With HSE06, we obtain for BaSrH3Br (space group C2/m) (remark: doubtful: it includes the strain energy of another functional's geometry) an energy of mixing from Ba2H3Br and Sr2H3Br in the P-3m1 structure of 6.436 meV/atom. With optPBE-vdW, we obtain for ordered Ba1.5Sr0.5H3Br (space group No. 8) an energy of mixing from Ba2H3Br and Sr2H3Br in the P-3m1 structure of 5.948 meV/atom.